Simulation summary

When the (11-20) surface of TiTaCN [R3m] (7.7 Å film) is calculated with r2SCAN, the electronic DOS in a window of about ±0.2 eV centered on the Fermi energy is 0.380 states/eV per atom.